First-principles data

At the r2SCAN level, an In atom (bonded to 6 O; to 7 O without the defect; 2.60 Å from the defect) at interstitial H (charge +1; as a hydroxyl; nearest metals In at 2.5 Å, In at 2.6 Å, In at 2.7 Å, In at 2.9 Å and In at 3.1 Å) in a-In–Ga–Zn–O with cation ratio In:Ga:Zn = 10:1:1 (remark: such values missed their lab check, which had only other elements; a learned potential made the glass; includes a lasting rearrangement of the glass) shows a quadrupole coupling C_Q of ¹¹⁵In of 137 MHz and a field-gradient asymmetry η of 0.65.
At the HSE06 on r²SCAN geometries level, an In atom (bonded to 4 O; 3.42 Å from the defect) at interstitial H (charge -1; as H on metal; nearest metals Ga at 1.6 Å, Zn at 2.0 Å, Ga at 2.7 Å, Ga at 2.8 Å and Zn at 3.0 Å) in a-InGaZnO₄ model prepared by cooling at 3 K/ps (remark: such values missed their lab check, which had only other elements; a learned potential made the glass; usually not the lowest form at this charge) shows a quadrupole coupling C_Q of ¹¹⁵In of -281 MHz.
According to LAK on r²SCAN geometries, an In atom (bonded to 5 O at 2.09 to 2.21 Å) in a-In–Ga–Zn–O with cation ratio In:Ga:Zn = 4:1:1 (quenched structure 1, no defects) (remark: such values missed their lab check, which had only other elements; a learned potential made the glass) has a quadrupole coupling C_Q of ¹¹⁵In of 123 MHz.
At the r²SCAN with semicore states level, an In atom (bonded to 6 O at 2.06 to 2.34 Å) in a-In–Ga–Zn–O with cation ratio In:Ga:Zn = 2:1:3 (quenched structure 1, no defects) (remark: such values missed their lab check, which had only other elements; a learned potential made the glass) shows a quadrupole coupling C_Q of ¹¹⁵In of -165 MHz.
According to r2SCAN, an In atom (neighbours O at 2.03, 2.17, 2.26 and 2.32 Å; H at 1.76 Å; nearest metal Zn at 3.38 Å; 1.76 Å from the defect) at an O vacancy holding one H (charge -1; as H on metal; the missing O was bonded to 2 In, 1 Ga and 1 Zn; nearest metals In at 2.0 Å, Zn at 2.0 Å, Ga at 2.5 Å, In at 2.6 Å and Zn at 3.1 Å) in a-In–Ga–Zn–O with cation ratio In:Ga:Zn = 1:3:6 (remark: such values missed their lab check, which had only other elements; a learned potential made the glass; the structure isn't a minimum in HSE06; metals trap two of the electrons, and in HSE06 such forms are almost never as stable as charge +1; includes a lasting rearrangement of the glass) has a quadrupole coupling C_Q of ¹¹⁵In of -414 MHz and a field-gradient asymmetry η of 0.36.
According to r²SCAN with semicore states, an In atom (bonded to 6 O at 2.09 to 2.39 Å) in amorphous In-Zn oxide (In:Zn = 2:1) (defect-free, quenched sample 1) (remark: such values missed their lab check, which had only other elements; a learned potential made the glass) has a quadrupole coupling C_Q of ¹¹⁵In of 287 MHz.
At the HSE06 on r²SCAN geometries level, an In atom (bonded to 6 O at 2.17 to 2.26 Å) in amorphous In-Ga oxide (In:Ga = 1:2) (defect-free, quenched sample 2) (remark: such values missed their lab check, which had only other elements; a learned potential made the glass) shows a quadrupole coupling C_Q of ¹¹⁵In of 147 MHz.
According to HSE06 on r²SCAN geometries, an In atom (neighbours O at 2.08, 2.10, 2.20, 2.21, 2.26 and 2.38 Å; nearest metal Zn at 3.11 Å; 2.81 Å from the defect) at interstitial H (charge +1; as a hydroxyl; nearest metals Ga at 2.4 Å, In at 2.6 Å, In at 2.6 Å, Zn at 2.7 Å and In at 2.8 Å) in a-In–Ga–Zn–O with cation ratio In:Ga:Zn = 3:1:2 (remark: such values missed their lab check, which had only other elements; a learned potential made the glass) has a quadrupole coupling C_Q of ¹¹⁵In of 222 MHz and a field-gradient asymmetry η of 0.27.
At the r2SCAN level, an In atom (bonded to 6 O at 2.14 to 2.32 Å) in amorphous In-Ga-Zn oxide (In:Ga:Zn = 5:1:6) (defect-free, quenched sample 4) (remark: such values missed their lab check, which had only other elements; a learned potential made the glass) shows a quadrupole coupling C_Q of ¹¹⁵In of -173 MHz and a field-gradient asymmetry η of 0.80.
At the HSE06 on r²SCAN geometries level, an In atom (bonded to 6 O; 2.55 Å from the defect) at an O vacancy holding one H (charge -1; as H on metal; the missing O was bonded to 4 In; nearest metals In at 1.9 Å, In at 2.1 Å, In at 2.3 Å, In at 2.6 Å and Zn at 3.1 Å) in amorphous In-Zn-O with In:Zn = 1:1 (remark: such values missed their lab check, which had only other elements; a learned potential made the glass; it may ionize in a larger cell; metals trap two of the electrons, and in HSE06 such forms are almost never as stable as charge +1; the sign means little, as η is near 1) shows a quadrupole coupling C_Q of ¹¹⁵In of -290 MHz.
At the r2SCAN level, an In atom (bonded to 6 O at 2.07 to 2.57 Å) in amorphous In-Ga-O with In:Ga = 1:1 (quenched structure 2, no defects) (remark: such values missed their lab check, which had only other elements; a learned potential made the glass; the sign means little, as η is near 1) shows a quadrupole coupling C_Q of ¹¹⁵In of -220 MHz and a field-gradient asymmetry η of 0.98.
At the r2SCAN level, an In atom (bonded to 6 O; 3.84 Å from the defect) at an O vacancy (charge 0; the missing O was bonded to 3 In; nearest metals In at 1.8 Å, In at 1.9 Å, In at 2.5 Å, In at 3.2 Å and Zn at 3.5 Å) in amorphous In-Ga-Zn oxide (In:Ga:Zn = 2:1:2) (remark: such values missed their lab check, which had only other elements; a learned potential made the glass) shows a quadrupole coupling C_Q of ¹¹⁵In of -296 MHz and a field-gradient asymmetry η of 0.74.
According to r2SCAN, an In atom (bonded to 5 O; to 6 O without the defect; 2.94 Å from the defect) at interstitial H (charge -1; as H on metal; nearest metals In at 1.8 Å, Zn at 1.9 Å, Ga at 2.7 Å, In at 2.9 Å and In at 3.3 Å) in a-In–Ga–Zn–O with cation ratio In:Ga:Zn = 3:1:1 (remark: such values missed their lab check, which had only other elements; a learned potential made the glass; usually not the lowest form at this charge) has a quadrupole coupling C_Q of ¹¹⁵In of 194 MHz and a field-gradient asymmetry η of 0.43.
According to HSE06 on r²SCAN geometries, an In atom (bonded to 5 O and 1 H; to 5 O without the defect; 1.82 Å from the defect) at an O vacancy holding one H (charge -1; as H on metal; the missing O was bonded to 1 In and 2 Ga; nearest metals Ga at 1.5 Å, Ga at 1.7 Å, In at 2.7 Å, Zn at 3.1 Å and In at 3.5 Å) in amorphous In-Ga-Zn oxide (In:Ga:Zn = 1:3:2) (remark: such values missed their lab check, which had only other elements; a learned potential made the glass; metals trap two of the electrons, and in HSE06 such forms are almost never as stable as charge +1) has a quadrupole coupling C_Q of ¹¹⁵In of -194 MHz.
At the r2SCAN level, an In atom (bonded to 5 O and 1 H; to 5 O without the defect; 2.18 Å from the defect) at interstitial H (charge -1; as H on metal; nearest metals In at 1.8 Å, In at 2.2 Å, In at 2.5 Å, In at 3.0 Å and In at 3.1 Å) in amorphous In-Ga-O with In:Ga = 3:1 (remark: such values missed their lab check, which had only other elements; a learned potential made the glass; usually not the lowest form at this charge) shows a quadrupole coupling C_Q of ¹¹⁵In of 355 MHz and a field-gradient asymmetry η of 0.18.
According to HSE06 on r²SCAN geometries, an In atom (bonded to 5 O and 1 H; to 6 O without the defect; 1.88 Å from the defect) at interstitial H (charge -1; as H on metal; nearest metals Ga at 1.7 Å, In at 1.9 Å, Zn at 2.7 Å, In at 3.1 Å and Zn at 3.2 Å) in a-In–Ga–Zn–O with cation ratio In:Ga:Zn = 1:1:2 (remark: such values missed their lab check, which had only other elements; a learned potential made the glass; usually not the lowest form at this charge) has a quadrupole coupling C_Q of ¹¹⁵In of -226 MHz.
According to r2SCAN, an In atom (bonded to 4 O and 1 H; to 5 O without the defect; 1.90 Å from the defect) at an O vacancy holding one H (charge +1; as H on metal; the missing O was bonded to 1 In and 2 Ga; nearest metals Zn at 2.0 Å, In at 2.3 Å, Ga at 2.7 Å, Ga at 3.1 Å and Ga at 3.4 Å) in a-In–Ga–Zn–O with cation ratio In:Ga:Zn = 1:4:1 (remark: such values missed their lab check, which had only other elements; a learned potential made the glass; includes a lasting rearrangement of the glass) has a quadrupole coupling C_Q of ¹¹⁵In of -96 MHz and a field-gradient asymmetry η of 0.21.
According to LAK on r²SCAN geometries, an In atom (bonded to 6 O; 2.51 Å from the defect) at interstitial H (charge -1; as a hydroxyl; nearest metals In at 2.4 Å, In at 2.5 Å, In at 2.6 Å, In at 2.8 Å and In at 3.1 Å) in amorphous form of In₂O₃ (remark: such values missed their lab check, which had only other elements; a learned potential made the glass; the structure isn't a minimum in HSE06; metals trap two of the electrons, and in HSE06 such forms are almost never as stable as charge +1; includes a lasting rearrangement of the glass) has a quadrupole coupling C_Q of ¹¹⁵In of 197 MHz.
According to HSE06 on r²SCAN geometries, an In atom (bonded to 6 O; 3.59 Å from the defect) at interstitial H (charge -1; as H on metal; nearest metals Zn at 1.7 Å, Ga at 1.9 Å, Zn at 2.6 Å, Ga at 2.9 Å and In at 3.0 Å) in a-In–Ga–Zn–O with cation ratio In:Ga:Zn = 1:2:1 (remark: such values missed their lab check, which had only other elements; a learned potential made the glass; usually not the lowest form at this charge; includes a lasting rearrangement of the glass; the sign means little, as η is near 1) has a quadrupole coupling C_Q of ¹¹⁵In of -117 MHz.
At the LAK on r²SCAN geometries level, an In atom (neighbours O at 2.05, 2.07, 2.07 and 2.10 Å; nearest metal Ga at 2.98 Å; 2.12 Å from the defect) at an O vacancy (charge +2; the missing O was bonded to 4 In; nearest metals In at 2.1 Å, In at 2.2 Å, In at 2.6 Å, In at 2.9 Å and In at 3.5 Å) in a-In–Ga–Zn–O with cation ratio In:Ga:Zn = 2:1:1 (remark: such values missed their lab check, which had only other elements; a learned potential made the glass) shows a quadrupole coupling C_Q of ¹¹⁵In of 248 MHz and a field-gradient asymmetry η of 0.37.
According to LAK on r²SCAN geometries, an In atom (bonded to 5 O; 3.99 Å from the defect) at an O vacancy holding two H (charge 0; as two H on metals; the missing O was bonded to 4 In; nearest metals In at 2.3 Å, In at 2.6 Å, In at 2.6 Å, In at 2.8 Å and Zn at 3.0 Å) in amorphous In-Zn-O with In:Zn = 1:2 (remark: such values missed their lab check, which had only other elements; a learned potential made the glass) has a quadrupole coupling C_Q of ¹¹⁵In of 225 MHz.
According to HSE06 on r²SCAN geometries, an In atom (with a share of the trapped electrons; neighbours O at 2.10, 2.21, 2.27, 2.30 and 2.36 Å; nearest metal In at 2.75 Å; 2.64 Å from the defect) at interstitial H (charge -1; as a hydroxyl; nearest metals Zn at 2.6 Å, In at 2.6 Å, Zn at 3.0 Å, In at 3.0 Å and In at 3.2 Å) in amorphous In-Ga-Zn oxide (In:Ga:Zn = 5:1:3) (remark: such values missed their lab check, which had only other elements; a learned potential made the glass; it may ionize in a larger cell; metals trap two of the electrons, and in HSE06 such forms are almost never as stable as charge +1; includes a lasting rearrangement of the glass) has a quadrupole coupling C_Q of ¹¹⁵In of -274 MHz and a field-gradient asymmetry η of 0.61.
At the HSE06 on r²SCAN geometries level, an In atom (bonded to 6 O; 2.61 Å from the defect) at interstitial H (charge -1; as a hydroxyl; nearest metals In at 2.6 Å, In at 2.7 Å, In at 3.0 Å, Zn at 3.0 Å and In at 3.2 Å) in amorphous In-Ga-Zn oxide (In:Ga:Zn = 4:2:3) (remark: such values missed their lab check, which had only other elements; a learned potential made the glass; metals trap two of the electrons, and in HSE06 such forms are almost never as stable as charge +1) shows a quadrupole coupling C_Q of ¹¹⁵In of 171 MHz.
According to HSE06 on r²SCAN geometries, an In atom (bonded to 6 O; 3.72 Å from the defect) at an O vacancy holding two H (charge 0; as two H on metals; the missing O was bonded to 3 In and 1 Ga; nearest metals Ga at 1.9 Å, In at 2.2 Å, In at 2.3 Å, In at 2.5 Å and In at 3.4 Å) in amorphous In-Ga-O with In:Ga = 2:1 (remark: such values missed their lab check, which had only other elements; a learned potential made the glass) has a quadrupole coupling C_Q of ¹¹⁵In of 100 MHz.
According to LAK on r²SCAN geometries, an In atom (bonded to 5 O; to 6 O without the defect; 2.77 Å from the defect) at an O vacancy holding two H (charge +2; as one H on metal and a hydroxyl; the missing O was bonded to 4 In and 1 Zn; nearest metals Zn at 2.0 Å, In at 2.3 Å, In at 2.6 Å, In at 2.7 Å and In at 2.8 Å) in amorphous In-Zn oxide (In:Zn = 5:1) (remark: such values missed their lab check, which had only other elements; a learned potential made the glass) has a quadrupole coupling C_Q of ¹¹⁵In of 213 MHz.
According to HSE06 on r²SCAN geometries, an In atom (bonded to 6 O; 3.50 Å from the defect) at interstitial H (charge +1; as a hydroxyl; nearest metals Zn at 2.4 Å, Zn at 2.4 Å, In at 2.7 Å, In at 3.4 Å and Ga at 3.5 Å) in a-In–Ga–Zn–O with cation ratio In:Ga:Zn = 2:2:1 (remark: such values missed their lab check, which had only other elements; a learned potential made the glass) has a quadrupole coupling C_Q of ¹¹⁵In of -284 MHz.